DFT results

Formula & Space group & Case & Functional & Remark & Surface formation energy [J m-2] \\
\hline
Li2SnO3 & Cmc21 & (100) surface, 10.1 Å film & rigid-ion Morse (force field) & - & 0.70 \\
ZrAu$_2$Ga intermetallic & Fm$\bar{3}$m, cubic & (110) face, thickness t = 9.3 Å & GAM & - & 1.00 \\
ordered Hf$_{0.2}$Ti$_{0.8}$N & I4/mmm, tetragonal & (110) face, thickness t = 6.4 Å & GGA-PBEsol & - & 1.46 \\
Ag$_2$Cu$_2$TeO$_6$ & C2/m, monoclinic & (010) face, thickness t = 13.2 Å & HSE06 hybrid DFT & not the ground state & 0.88 \\
SrSn$_4$ intermetallic & Cmcm, orthorhombic & (110) face, thickness t = 9.1 Å & PET-MAD-S 1.6 (machine-learned potential) & - & 0.50 \\
BaNiCu$_2$ intermetallic & R$\bar{3}$m, rhombohedral & (11$\bar{2}$0) face, thickness t = 4.2 Å & r²SCAN+rVV10 & - & 1.16 \\
La$_5$IrGa$_2$ intermetallic & Pbam, orthorhombic & (010) face, thickness t = 6.0 Å & r2SCAN meta-GGA & - & 0.82 \\
Ti2TaGe6 & C222 & (001) surface, 6.7 Å film & GGA-PBEsol & - & 1.77 \\